According to HSE06-D3(BJ)//r2SCAN+rVV10, the reaction Al* + THF(g) → Al(THF)* at the added Al atom (originally bonded to 5 F) on α-AlF3(01-12) with one extra AlF3 formula unit (cell area 1.92 nm²) (remark: not checked against measurements; a state may be metastable) has a reaction energy ΔE for taking up the ligand of -0.97 eV.

At the r2SCAN with half a core hole level, an O atom (neighbours Zn at 1.87 Å (which has 3 O), Zn at 1.90 Å (4 O), In at 2.07 Å (4 O)) in amorphous InGaZnO4 with a low mass density of 5.53 g cm⁻³ (pristine, quenched model 8, 1 eV broadening, energies calibrated against the measured ZnO peak) (remark: such values missed their lab check; a learned potential made the glass) shows a X-ray absorption onset E_onset at the O K edge (0.25 Mb criterion) of 531.14 eV, a spectral centroid Ec of the oxygen K-edge absorption in the range 528 to 548 eV of 538.84 eV, an oxygen K-edge absorption peak energy (1st of 3 peaks) of 536.2 eV, an O K-edge absorption peak energy (2nd of 3 peaks) of 540.0 eV and an E_peak (O K-edge absorption, peak 3 of 3) of 546.6 eV.

At the HISS level, Al on Si's site next to Si on C's site in 4H-SiC (P63mc) (on the quasi-cubic site of C and the quasi-cubic site of Si, net spin 0 μB at charge +1 and 1 μB at charge 0) (remark: such values missed their lab check) shows a vertical optical emission energy, conduction band to defect, charge +1 before capture of 2.25 eV, an E_opt (vertical), electron photoionization to the conduction band from charge 0 of 3.34 eV, a photon energy of vertical emission on hole capture at charge 0, if radiative of 0.34 eV and an E_opt (vertical), hole photoionization to the valence band from charge +1 of 1.43 eV.

At the r2SCAN+rVV10 on r2SCAN geometries level, an extra Ni atom in amorphous Zr2Al2O7 (mean over cells' lowest sites) (remark: not checked against measurements; a learned potential made the glass) shows a charge-state transition level (3+/2+) referenced to the VBM of 0.51 eV and a charge-state transition level (2+/+) referenced to the VBM of 2.39 eV.

At the RPBE//rev-vdW-DF2 level, the dissociation of adsorbed SiH3Cl into adsorbed SiH3 and Cl on F-covered, Si-terminated tetragonal WSi2(112) (16.9 F nm⁻²) (A = 1.24 nm²) (remark: the layer has a lower arrangement that the search missed; the surface itself rearranges; the layer rearranges into a higher form than its reference, and a lower one may exist; may include a further rebuilding of the surface) shows an Ea,app (from the gas-phase reactant) of 5.33 eV.

According to optB88-vdW//rev-vdW-DF2, the reaction 1/2 [ScBr3]2(g) + 5/2 SiH3CH3(g) → ScSi(s) + 3/2 SiBr2(g) + 5/2 H2(g) + 5/2 CH4(g) (remark: this method missed its lab check, putting depositions too far uphill) has a ΔEel for the reaction of 2.74 eV, a ΔG_rxn (200 °C, each gas at 1 bar) of 0.80 eV, a ΔG_rxn (300 °C, each gas at 1 bar) of 0.41 eV and a ΔG_rxn (400 °C, each gas at 1 bar) of 0.02 eV.

At the rev-vdW-DF2 on r2SCAN+rVV10 geometries level, one He atom in Hf2Si2O5N2 (amorphous) (site of lowest insertion energy in one supercell, nearest atom of the unperturbed glass 2.69 Å from its center, tightest contact He–O 2.70 Å) (remark: not checked against measurements; a learned potential made the glass) shows an E(host + dissolved gas) − E(host) − E(free gas) of 0.00 eV.

According to r2SCAN+rVV10//rev-vdW-DF2, the reaction CHC(C)OH* → CHC(C)O* + H* on Ir(100) (remark: the same calculation in rev-vdW-DF2 missed its lab check) has a forward barrier Ea,fwd, referenced to the adsorbed reactant of 1.37 eV.

At the RPBE//rev-vdW-DF2 level, the SiH2I2* → SiH2I* + I* step on Si-terminated Mo3Si(110) at a N(CH3)2 precoverage of 3.7 nm⁻² (A = 1.35 nm²) (remark: the layer rearranges into a higher form than its reference, and a lower one may exist; the search may have missed a lower arrangement of the layer; any barrier to entering the layer is left out) shows an Ea,app (from the gas-phase reactant) of 0.57 eV.

According to r²SCAN, O at the Σ5 (310)[001] symmetric tilt grain boundary in bcc W (one solute atom per 0.79 nm²) (remark: only its sign was checked against measurements) has a ΔW_sep per solute atom (Rice-Wang), solute at the most stable site of either fracture surface, negative for embrittlement of -2.81 eV and a Δ(2γ_int), solute at its most stable site on either fracture surface of -0.57 J/m².

At the rev-vdW-DF2 level, the transition state for diffusion of F into the N-terminated ε-TaN(10-11) surface (1.2 × 10¹⁴ F atoms/cm², between the preferred adsorption site and the preferred site up to 2.15 Å below the surface) (remark: the saddle leads to a state with a displaced host atom) shows a vertical position of F above the clean surface's outermost atoms of -2.52 Å, a distance from the fluorine atom to its nearest tantalum neighbor of 2.13 Å, a distance from the fluorine atom to its nearest nitrogen neighbor of 2.37 Å and an AIM atomic charge q_F of -0.78 e.

At the r2SCAN+rVV10 on r2SCAN geometries level, an interstitial Tl in p-OSG (SiCOH), CH3/Si = 2/3 (mean of per-cell minimum-energy sites) (remark: not checked against measurements; the glass is a bond-switching model; inside a band) shows a charge-state transition level (2+/+) referenced to the VBM of -0.97 eV.

According to r2SCAN on r2SCAN+rVV10 geometries, a surface O atom (bonded to Si, and to Ge of the adsorbate; 0.1 Å above the adsorbate-free surface's top heavy atom) beside the adsorbed product of the step O-Ge(OMe)3* + Sb(SiMe3)3 → O-Ge(OMe)2(Sb(SiMe3)2)* + SiMe3(OMe) (earlier: Ge(OMe)4 binds at O-H and loses OMe as MeOH) on α-cristobalite SiO2(101) with 4.9 single silanols per nm² (coverage 0.61 per nm²) (remark: the product may have lower forms) has an initial-state Bader charge of O (no core hole) of -1.46 e.

According to LAK with a full core hole on r2SCAN geometries, an O atom (neighbours Ga at 1.87 Å (which has 5 O), In at 2.08 Å (4 O), In at 2.21 Å (5 O); 1.61 Å from the defect) at an O vacancy (charge +2; the missing O was bonded to 2 In, 1 Ga and 1 Zn; nearest metals In at 2.1 Å, Ga at 2.4 Å, In at 2.7 Å, Zn at 2.7 Å and In at 3.5 Å) in amorphous 2:1:1 indium-gallium-zinc oxide (1 eV broadening applied, energy calibrant: measured ZnO peak) (remark: such values missed their lab check; a learned potential made the glass) has a X-ray absorption onset E_onset at the O K edge (0.25 Mb criterion) of 531.68 eV, a spectral centroid Ec of the oxygen K-edge absorption in the range 528 to 548 eV of 538.53 eV, an oxygen K-edge absorption peak energy (1st of 3 peaks) of 533.6 eV, an O K-edge absorption peak energy (2nd of 3 peaks) of 537.4 eV and an E_peak (O K-edge absorption, peak 3 of 3) of 544.2 eV.

At the HSE06 ΔSCF on r2SCAN geometries level, an In atom (with a share of the trapped electrons; neighbours O at 2.15, 2.25, 2.37 and 2.55 Å; nearest metal In at 3.16 Å; 2.63 Å from the defect) at interstitial H (charge -1; as a hydroxyl; nearest metals In at 2.6 Å, Ga at 2.6 Å, In at 2.6 Å, In at 2.6 Å and Ga at 2.9 Å) in amorphous 3:2:1 indium-gallium-zinc oxide (remark: not checked against measurements; a learned potential made the glass; it may ionize in a larger cell; metals trap two of the electrons, and in HSE06 such forms are almost never as stable as charge +1; without the cell's charged background, about 0.2 eV higher per unit of positive charge) shows a core-electron binding energy shift ΔCEBE of In 3d from the In mean in the defect-free film of -0.83 eV.

At the r2SCAN+rVV10//rev-vdW-DF2 level, the reaction Ti(CH3)Cl3(g) + 7/2 SiH3CH3(g) → TiSi2(s) + 3/2 SiCl2(g) + 3 H2(g) + 9/2 CH4(g) (remark: this method missed its lab check, putting depositions too far uphill) shows a ΔEel for the reaction of 0.34 eV, a ΔG_rxn (200 °C, each gas at 1 bar) of -1.82 eV, a ΔG_rxn (300 °C, each gas at 1 bar) of -2.28 eV and a ΔG_rxn (400 °C, each gas at 1 bar) of -2.74 eV.